DFT-r2SCAN predicts that Nb6ZnIn [Cmmm, No. 65] (remark: metallic, and in good metals electrons carry most of the heat) has a K/G of 2.73, a vl of 5.33 km/s, a transverse speed of sound of 2.65 km/s, a Debye-averaged speed of sound of 2.97 km/s, a Debye characteristic temperature of 338 K and a κL,min of 0.87 W/m-K.
r2SCAN+U gives Al4Cr2O9 [P-3c1, No. 165] a K/G of 1.63, a vl of 10.1 km/s, a transverse speed of sound of 5.87 km/s, a Debye-averaged speed of sound of 6.52 km/s, a Debye characteristic temperature of 936 K and a κL,min of 2.8 W/m-K.
DFT-r2SCAN gives urusovite CuAlO(AsO4) a K/G of 1.97, a vl of 5.59 km/s, a transverse speed of sound of 3.08 km/s, a Debye-averaged speed of sound of 3.43 km/s, a Debye characteristic temperature of 435 K and a κL,min of 1.2 W/m-K.
DFT-r2SCAN predicts that Zr5MoZn4 [P4/mmm, No. 123] (remark: metallic, and in good metals electrons carry most of the heat) has a K/G of 2.54, a vl of 4.96 km/s, a transverse speed of sound of 2.52 km/s, a Debye-averaged speed of sound of 2.83 km/s, a Debye characteristic temperature of 318 K and a κL,min of 0.80 W/m-K.
DFT-r2SCAN gives Mn2GaV2Se8 [Imm2] (remark: metallic, and in good metals electrons carry most of the heat) a K/G of 1.90, a vl of 4.04 km/s, a transverse speed of sound of 2.25 km/s, a Debye-averaged speed of sound of 2.50 km/s, a Debye characteristic temperature of 266 K and a κL,min of 0.60 W/m-K.
DFT-r2SCAN predicts that ScMo2B2 [P4/mbm] (remark: metallic, and in good metals electrons carry most of the heat) has a K/G of 1.32, a vl of 7.98 km/s, a transverse speed of sound of 4.90 km/s, a Debye-averaged speed of sound of 5.41 km/s, a Debye characteristic temperature of 705 K and a κL,min of 1.9 W/m-K.
DFT-r2SCAN gives Y5MgCu4 [P4/mmm] (remark: metallic, and in good metals electrons carry most of the heat) a K/G of 1.97, a vl of 4.42 km/s, a transverse speed of sound of 2.43 km/s, a Debye-averaged speed of sound of 2.71 km/s, a Debye characteristic temperature of 287 K and a κL,min of 0.65 W/m-K.
DFT-r2SCAN predicts that YHf2Fe9 [R-3m, No. 166] (remark: metallic, and in good metals electrons carry most of the heat) has a K/G of 1.75, a vl of 5.35 km/s, a transverse speed of sound of 3.05 km/s, a Debye-averaged speed of sound of 3.38 km/s, a Debye characteristic temperature of 414 K and a κL,min of 1.1 W/m-K.
DFT-r2SCAN gives Ca2Rh2Si [C2/c, No. 15] (remark: metallic, and in good metals electrons carry most of the heat) a K/G of 2.62, a vl of 4.81 km/s, a transverse speed of sound of 2.42 km/s, a Debye-averaged speed of sound of 2.71 km/s, a Debye characteristic temperature of 297 K and a κL,min of 0.73 W/m-K.
DFT-r2SCAN predicts that Sc4Rh3Ag [P4/mmm, No. 123] (remark: metallic, and in good metals electrons carry most of the heat) has a K/G of 2.43, a vl of 5.22 km/s, a transverse speed of sound of 2.69 km/s, a Debye-averaged speed of sound of 3.01 km/s, a Debye characteristic temperature of 346 K and a κL,min of 0.88 W/m-K.
r2SCAN+rVV10 predicts that La6Sb3AsP2 [C2/m, No. 12] (remark: metallic, and in good metals electrons carry most of the heat) has a K/G of 1.69, a vl of 4.46 km/s, a transverse speed of sound of 2.57 km/s, a Debye-averaged speed of sound of 2.85 km/s, a Debye characteristic temperature of 269 K and a κL,min of 0.54 W/m-K.
DFT-r2SCAN gives CsNa3TiO4 [P-1, No. 2] a K/G of 2.13, a vl of 4.71 km/s, a transverse speed of sound of 2.53 km/s, a Debye-averaged speed of sound of 2.82 km/s, a Debye characteristic temperature of 330 K and a κL,min of 0.84 W/m-K.
DFT-r2SCAN gives PdTeS [C2/m, No. 12] (remark: metallic, and in good metals electrons carry most of the heat) a K/G of 2.03, a vl of 3.51 km/s, a transverse speed of sound of 1.91 km/s, a Debye-averaged speed of sound of 2.13 km/s, a Debye characteristic temperature of 225 K and a κL,min of 0.51 W/m-K.
r2SCAN+U predicts that MnSc2O4 [Fd-3m, No. 227] has a K/G of 2.30, a vl of 7.87 km/s, a transverse speed of sound of 4.13 km/s, a Debye-averaged speed of sound of 4.62 km/s, a Debye characteristic temperature of 595 K and a κL,min of 1.7 W/m-K.
DFT-r2SCAN gives YIrGa2 [Cmcm, No. 63] (remark: metallic, and in good metals electrons carry most of the heat) a K/G of 2.80, a vl of 4.04 km/s, a transverse speed of sound of 1.99 km/s, a Debye-averaged speed of sound of 2.23 km/s, a Debye characteristic temperature of 252 K and a κL,min of 0.64 W/m-K.
DFT-r2SCAN predicts that Ti2N2S [P-3m1] has a K/G of 2.08, a vl of 8.34 km/s, a transverse speed of sound of 4.51 km/s, a Debye-averaged speed of sound of 5.04 km/s, a Debye characteristic temperature of 653 K and a κL,min of 1.8 W/m-K.